Computed values

Q: What does DFT-r2SCAN give for the asymmetric 44.4° grain boundary (1 -11 5)/(-1 -1 1) (Σ21) in bcc W?
A: The areal excess volume is 0.31 Å and the minimum W-W distance is 2.48 Å.

Q: What does DFT-r2SCAN give for the asymmetric 22.6° grain boundary (13 -11 3)/(7 13 -9) (Σ13) in fluorite NiSi2?
A: The areal excess volume is 0.36 Å, the minimum Si-Si distance is 2.30 Å, the minimum Si-Ni distance is 2.21 Å and the minimum Ni-Ni distance is 2.63 Å.

Q: What does DFT-r2SCAN give for the asymmetric 43.2° grain boundary (5 -8 4)/(-10 -2 1) (Σ35) in fcc Rh?
A: The areal excess volume is 0.33 Å and the minimum Rh-Rh distance is 2.38 Å.

Task: estimate the DFT-r2SCAN result for the (1 2 1) fault in CsCl-type RuAl whose displacement vector moved from the antiphase value 1/2[1 -1 1] to roughly [0.59 -0.59 0.59] (remark: it slid to another displacement vector as it relaxed).
Answer: areal excess volume 0.10 Å, minimum Al-Al distance 2.61 Å, minimum Al-Ru distance 2.49 Å and minimum Ru-Ru distance 2.50 Å

Q: What does DFT-r2SCAN give for the asymmetric 35.4° grain boundary (1 -4 1)/(-11 -4 5) (Σ27) in L12 Al3Li?
A: The areal excess volume is 0.41 Å, the minimum Li-Li distance is 2.61 Å, the minimum Li-Al distance is 2.51 Å and the minimum Al-Al distance is 2.54 Å.

Task: estimate the DFT-r2SCAN result for the asymmetric 50.1° grain boundary (2 -3 0)/(-2 8 -7) (Σ39) in bcc Mo.
Answer: areal excess volume 0.25 Å and minimum Mo-Mo distance 2.40 Å

Q: What does DFT-r2SCAN give for the a fault with a vector of about [0.56 -0.63 0.5], which began as the Al-rich antiphase boundary on (2 1 0) with displacement vector 1/2[1 -1 1] in CsCl-type NiAl (remark: it slid to another displacement vector as it relaxed)?
A: The excess volume per area (against the perfect crystal with as many atoms) is 0.33 Å, the minimum Al-Al distance is 2.75 Å, the minimum Al-Ni distance is 2.44 Å and the minimum Ni-Ni distance is 2.60 Å.

Task: estimate the DFT-r2SCAN result for the asymmetric 90° grain boundary (0 0 -1)/(2 -1 0) in D022 Al3Ti.
Answer: areal excess volume 0.12 Å, minimum Al-Al distance 2.44 Å, minimum Al-Ti distance 2.60 Å and minimum Ti-Ti distance 2.94 Å

Task: estimate the DFT-r2SCAN result for the asymmetric 24° grain boundary (-2 -8 10 5)/(-11 5 6 3) in hcp Ru.
Answer: areal excess volume 0.26 Å and minimum Ru-Ru distance 2.31 Å

Q: What does DFT-r2SCAN give for the non-symmetric 28° GB on (-5 5 -6)_1/(-1 1 -4)_2 in the θ phase of CuAl2?
A: The areal excess volume is 0.06 Å, the minimum Al-Al distance is 2.60 Å, the minimum Al-Cu distance is 2.36 Å and the minimum Cu-Cu distance is 2.37 Å.

Task: estimate the DFT-r2SCAN result for the asymmetric 46.8° grain boundary (1 -12 8)/(14 -3 2) (Σ19) in fcc Ir.
Answer: areal excess volume 0.34 Å and minimum Ir-Ir distance 2.47 Å

Q: What does DFT-r2SCAN give for the asymmetric 48.9° grain boundary (1 -4 0)/(-10 -2 7) (Σ51) in fluorite CoSi2?
A: The areal excess volume is 0.22 Å, the minimum Si-Si distance is 2.32 Å, the minimum Si-Co distance is 2.13 Å and the minimum Co-Co distance is 2.48 Å.

Task: estimate the DFT-r2SCAN result for the asymmetric 60° (-9 3 4)/(-5 -1 20) GB in C11b-MoSi2 (remark: a lower structure may exist).
Answer: areal excess volume 0.30 Å, minimum Si-Si distance 2.27 Å, minimum Si-Mo distance 2.43 Å and minimum Mo-Mo distance 2.59 Å

Q: What does DFT-r2SCAN give for the asymmetrical tilt boundary (-1 7 -6)/(-2 3 -1) in face-centered cubic copper, tilt axis [111], misorientation 33.3°?
A: The areal excess volume is 0.20 Å and the minimum Cu-Cu distance is 2.30 Å.

Task: estimate the DFT-r2SCAN result for the asymmetric 27.8° grain boundary (2 -8 7)/(-10 4 1) (Σ13) in L12 Ni3Si (remark: may depend on the cell's size).
Answer: areal excess volume 0.21 Å, minimum Si-Si distance 2.59 Å, minimum Si-Ni distance 2.18 Å and minimum Ni-Ni distance 2.29 Å

Task: estimate the DFT-r2SCAN result for the asymmetric 40.5° grain boundary (5 -14 3)/(-5 -13 6) (Σ23) in CsCl-type IrAl.
Answer: areal excess volume 0.53 Å, minimum Al-Al distance 2.57 Å, minimum Al-Ir distance 2.38 Å and minimum Ir-Ir distance 2.58 Å

Task: estimate the DFT-r2SCAN result for the 90° (1 0 -3)/(-5 3 6) asymmetric grain boundary in Os2Al3-type Ru2Al3.
Answer: areal excess volume 0.32 Å, minimum Al-Al distance 2.48 Å, minimum Al-Ru distance 2.33 Å and minimum Ru-Ru distance 2.50 Å

Q: What does DFT-r2SCAN give for the antiphase boundary on (1 1 1) with displacement vector 1/2[1 -1 0] in L12 Al3Lu?
A: The areal excess volume is 0.22 Å, the minimum Al-Al distance is 2.82 Å, the minimum Al-Lu distance is 2.87 Å and the minimum Lu-Lu distance is 3.19 Å.

Q: What does DFT-r2SCAN give for the asymmetric 81° grain boundary (4 -1 -3)/(2 -1 -15) in D023 Al3Zr?
A: The areal excess volume is 0.39 Å, the minimum Al-Al distance is 2.51 Å, the minimum Al-Zr distance is 2.70 Å and the minimum Zr-Zr distance is 3.09 Å.

Task: estimate the DFT-r2SCAN result for the asymmetric 61.9° grain boundary (1 -5 5)/(-7 -1 1) (Σ17) in L12 Zr3Al (remark: may depend on the cell's size).
Answer: areal excess volume 0.17 Å, minimum Al-Al distance 3.82 Å, minimum Al-Zr distance 2.76 Å and minimum Zr-Zr distance 2.85 Å

Q: What does DFT-r2SCAN give for the asymmetric 87° grain boundary (1 -1 4)/(-1 1 -1) in L10 TiAl (remark: without spin, though a magnetic state lies lower; its electronic or magnetic state is unsure)?
A: The areal excess volume is 0.24 Å, the minimum Al-Al distance is 2.53 Å, the minimum Al-Ti distance is 2.59 Å and the minimum Ti-Ti distance is 2.46 Å.

Q: What does DFT-r2SCAN give for the asymmetric 76° grain boundary (-1 -5 2)/(-1 1 0) in C49 ZrSi2?
A: The areal excess volume is 0.25 Å, the minimum Si-Si distance is 2.29 Å, the minimum Si-Zr distance is 2.61 Å and the minimum Zr-Zr distance is 3.00 Å.

Q: What does DFT-r2SCAN give for the asymmetric 48.2° grain boundary (5 -7 1)/(-1 -1 1) (Σ15) in fluorite PtAl2?
A: The areal excess volume is -0.12 Å, the minimum Al-Al distance is 2.60 Å, the minimum Al-Pt distance is 2.44 Å and the minimum Pt-Pt distance is 2.94 Å.

Task: estimate the DFT-r2SCAN result for the asymmetric 43.2° grain boundary (5 -8 4)/(-10 -2 1) (Σ35) in fluorite AuAl2.
Answer: areal excess volume 0.11 Å, minimum Al-Al distance 2.59 Å, minimum Al-Au distance 2.51 Å and minimum Au-Au distance 2.82 Å